Calculated properties

compound & theory & remark & result \\
\hline
the reaction cyclo[CH2CH2CH2CHCH]* → cyclo[CH2CH2CHCHCH]* + H* on Si-terminated TiSi(210) (axes b < c < a) & RPBE//rev-vdW-DF2 & - & activation barrier relative to the adsorbed reactant 1.08 eV; TS energy vs. gas-phase reactant 1.14 eV \\
HI adsorbed on Ni-terminated δ-Ni2Si(100) (axes b < a < c) & detailed balance with unit sticking on rev-vdW-DF2 & this method missed its lab check on binding energies & log10 of the rate constant for desorption in s⁻¹ at 200 °C 7.0; log10 of the rate constant for desorption in s⁻¹ at 300 °C 8.3; log10 of the rate constant for desorption in s⁻¹ at 400 °C 9.1 \\